{"formula": "the reaction CH2NH* → CHNH* + H* on Si-terminated hexagonal MoSi2(10-11)", "xc": "harmonic transition-state theory on rev-vdW-DF2", "remark": "this method missed its lab check on barriers", "log10(k1/s⁻¹), forward step, T = 200 °C": 3.8, "log10(k1/s⁻¹), forward step, T = 300 °C": 5.5, "log10(k1/s⁻¹), forward step, T = 400 °C": 6.6, "log10 of the reverse rate coefficient in s⁻¹ per surface site at 300 °C, for unit coverages of the reacting species": 3.8, "log10 of the reaction probability per gas-surface collision at 300 °C": 0.0}
{"formula": "bond-breaking step that turns adsorbed CH2NCHC into adsorbed CHNCHC plus hydrogen adatom on Co/Si-terminated CoSi(100)", "xc": "harmonic transition-state theory on optB88-vdW//rev-vdW-DF2", "remark": "the same calculation in rev-vdW-DF2 missed its lab check on barriers", "log10(k1/s⁻¹), forward step, T = 200 °C": 6.3, "log10(k1/s⁻¹), forward step, T = 300 °C": 7.5, "log10(k1/s⁻¹), forward step, T = 400 °C": 8.4, "log10 of the reverse rate coefficient in s⁻¹ per surface site at 300 °C, for unit coverages of the reacting species": 8.6}
{"formula": "reaction Al(hfac)Cl* → Al(hfac)* + Cl* on Al-terminated θ-CuAl2(001)", "case": "hfac: hexafluoroacetylacetonate", "xc": "harmonic transition-state theory on r2SCAN+rVV10//rev-vdW-DF2", "remark": "the same calculation in rev-vdW-DF2 missed its lab check on barriers", "log10(k1/s⁻¹), forward step, T = 200 °C": 1.4, "log10(k1/s⁻¹), forward step, T = 300 °C": 3.4, "log10(k1/s⁻¹), forward step, T = 400 °C": 4.9, "log10 of the reverse rate coefficient in s⁻¹ per surface site at 300 °C, for unit coverages of the reacting species": 9.5}
{"formula": "reaction TiH(N(CH3)2)2Cl* → Ti(N(CH3)2)2Cl* + H* on Al-terminated γ-TiAl(110)", "xc": "harmonic transition-state theory on r2SCAN+rVV10//rev-vdW-DF2", "remark": "the same calculation in rev-vdW-DF2 missed its lab check on barriers; the slab's lower magnetic state isn't used", "log10(k1/s⁻¹), forward step, T = 200 °C": 10.4, "log10(k1/s⁻¹), forward step, T = 300 °C": 10.9, "log10(k1/s⁻¹), forward step, T = 400 °C": 11.2, "log10 of the reverse rate coefficient in s⁻¹ per surface site at 300 °C, for unit coverages of the reacting species": 9.5}
{"formula": "CH2N* → CH2* + N* on the Si-terminated C54-TiSi2(111) surface", "xc": "harmonic transition-state theory on r2SCAN+rVV10//rev-vdW-DF2", "remark": "the same calculation in rev-vdW-DF2 missed its lab check on barriers", "log10(k1/s⁻¹), forward step, T = 200 °C": 4.1, "log10(k1/s⁻¹), forward step, T = 300 °C": 5.7, "log10(k1/s⁻¹), forward step, T = 400 °C": 6.8, "log10 of the reverse rate coefficient in s⁻¹ per surface site at 300 °C, for unit coverages of the reacting species": -1.5}
{"formula": "reaction Cu(iPr-amd)* → Cu(CH3CH(CH3)NC(CH3)NC(CH3)CH3)* + H* on Cu(111)", "case": "iPr-amd: N,N'-diisopropylacetamidinate", "xc": "harmonic transition-state theory on r2SCAN+rVV10//rev-vdW-DF2", "remark": "the same calculation in rev-vdW-DF2 missed its lab check on barriers", "log10(k1/s⁻¹), forward step, T = 200 °C": 6.5, "log10(k1/s⁻¹), forward step, T = 300 °C": 7.8, "log10(k1/s⁻¹), forward step, T = 400 °C": 8.6, "log10 of the reverse rate coefficient in s⁻¹ per surface site at 300 °C, for unit coverages of the reacting species": 5.0, "log10 of the reaction probability per gas-surface collision at 300 °C": 0.0}
{"formula": "SiH2CH2CHCH2(ads) → CH2CHCH2(ads) + SiH2(ads) on PtSi(011) with Si termination, axes b < a < c", "xc": "harmonic transition-state theory on RPBE//rev-vdW-DF2", "log10(k1/s⁻¹), forward step, T = 200 °C": 5.9, "log10(k1/s⁻¹), forward step, T = 300 °C": 7.4, "log10(k1/s⁻¹), forward step, T = 400 °C": 8.4, "log10 of the reverse rate coefficient in s⁻¹ per surface site at 300 °C, for unit coverages of the reacting species": 8.3}
{"formula": "decomposition of surface-bound CH2C(O)O to surface-bound CHC(O)O and hydrogen adatom on Rh(111)", "xc": "harmonic transition-state theory on r2SCAN+rVV10//rev-vdW-DF2", "remark": "the same calculation in rev-vdW-DF2 missed its lab check on barriers; the slab's lower magnetic state isn't used", "log10(k1/s⁻¹), forward step, T = 200 °C": 5.1, "log10(k1/s⁻¹), forward step, T = 300 °C": 6.6, "log10(k1/s⁻¹), forward step, T = 400 °C": 7.7, "log10 of the reverse rate coefficient in s⁻¹ per surface site at 300 °C, for unit coverages of the reacting species": 7.8}